amorphous Ga-Zn-O with Ga:Zn = 1:1, Ga atom (bonded to 4 O; 1.97 Å from the defect) at an O vacancy (charge +2; the missing O was bonded to 2 Ga and 1 Zn; nearest metals Ga at 2.0 Å, Ga at 2.1 Å, Zn at 2.5 Å, Ga at 3.3 Å and Ga at 3.4 Å) | r²SCAN (remark: such values missed their lab check; a learned potential made the glass) | ⁷¹Ga NMR quadrupolar coupling parameter C_Q 38.3 MHz | EFG asymmetry parameter η 0.50
amorphous In-Ga-O with In:Ga = 1:2, Ga atom (bonded to 5 O; 3.30 Å from the defect) at an O vacancy with one H 3.6 Å away (charge -1; as H on metal; the missing O was bonded to 1 In and 2 Ga; the metals nearest to the vacant site are In at 1.5 Å, Ga at 1.7 Å, In at 2.5 Å, Ga at 3.0 Å and Ga at 3.3 Å) | LAK on r2SCAN geometries (remark: such values missed their lab check; a learned potential made the glass; metals trap two of the electrons, and in HSE06 such forms are almost never as stable as charge +1) | ⁷¹Ga NMR quadrupolar coupling parameter C_Q 9.1 MHz
amorphous Ga-Zn-O with Ga:Zn = 5:1, Ga atom (bonded to 5 O; 3.85 Å from the defect) at an O vacancy (charge 0; the missing O was bonded to 3 Ga; nearest metals Ga at 1.5 Å, Ga at 1.7 Å, Ga at 2.9 Å, Ga at 3.0 Å and Zn at 3.5 Å) | r²SCAN (remark: such values missed their lab check; a learned potential made the glass) | ⁷¹Ga NMR quadrupolar coupling parameter C_Q 12.6 MHz | EFG asymmetry parameter η 0.80
amorphous In-Ga-O with In:Ga = 1:5, Ga atom (neighbours O at 1.89, 1.90, 1.94, 2.03, 2.14 and 2.35 Å; nearest metal Ga at 2.84 Å; 2.49 Å from the defect) at interstitial H (charge +1; as a hydroxyl; nearest metals Ga at 2.3 Å, Ga at 2.5 Å, Ga at 2.5 Å, Ga at 2.7 Å and Ga at 3.2 Å) | r²SCAN (remark: such values missed their lab check; a learned potential made the glass) | ⁷¹Ga NMR quadrupolar coupling parameter C_Q -25.9 MHz | EFG asymmetry parameter η 0.42
amorphous Ga-Zn-O with Ga:Zn = 2:1, Ga atom (bonded to 5 O; 3.98 Å from the defect) at an O vacancy (charge +2; the missing O was bonded to 3 Ga; nearest metals Ga at 2.5 Å, Ga at 3.3 Å, Zn at 3.3 Å, Zn at 3.4 Å and Ga at 3.5 Å) | LAK on r2SCAN geometries (remark: such values missed their lab check; a learned potential made the glass; includes a lasting rearrangement of the glass) | ⁷¹Ga NMR quadrupolar coupling parameter C_Q 21.1 MHz
amorphous multicomponent oxide with In, Ga and Zn cations in a mole ratio of 1:4:1, Ga atom (bonded to 4 O at 1.82 to 1.88 Å) (the 3rd highest in coupling of 3 such), no defects, quench #4 | r²SCAN (remark: such values missed their lab check; a learned potential made the glass) | ⁷¹Ga NMR quadrupolar coupling parameter C_Q 14.3 MHz | EFG asymmetry parameter η 0.06
amorphous In-Ga oxide (In:Ga = 1:1), Ga atom (bonded to 4 O; to 5 O without the defect; 3.01 Å from the defect) at interstitial H (charge +1; as a hydroxyl; nearest metals In at 2.5 Å, Ga at 2.7 Å, In at 2.7 Å, In at 2.8 Å and Ga at 2.9 Å) | r²SCAN (remark: such values missed their lab check; a learned potential made the glass; the sign means little, as η is near 1) | ⁷¹Ga NMR quadrupolar coupling parameter C_Q 30.5 MHz | EFG asymmetry parameter η 0.93
non-crystalline Ga₂O₃, Ga atom (bonded to 5 O at 1.85 to 2.01 Å), no defects, quench #6 | HSE06 on r2SCAN geometries (remark: such values missed their lab check; a learned potential made the glass) | ⁷¹Ga NMR quadrupolar coupling parameter C_Q -18.7 MHz
amorphous Ga-Zn oxide (Ga:Zn = 1:2), Ga atom (bonded to 4 O; 3.10 Å from the defect) at an O vacancy holding one H (charge -1; as H on metal; the missing O was bonded to 1 Ga and 3 Zn; nearest metals Zn at 1.8 Å, Zn at 1.9 Å, Zn at 1.9 Å, Ga at 2.3 Å and Zn at 3.2 Å) | r²SCAN (remark: such values missed their lab check; a learned potential made the glass; metals trap two of the electrons, and in HSE06 such forms are almost never as stable as charge +1) | ⁷¹Ga NMR quadrupolar coupling parameter C_Q -6.7 MHz | EFG asymmetry parameter η 0.73